Calculated properties

| crystal | space group | theory | electronic DOS in a window of about ±0.2 eV centered on the Fermi energy [states/eV per atom] |
|---|---|---|---|
| orthorhombic Au₄GaY | No. 65 | LDA | 0.472 |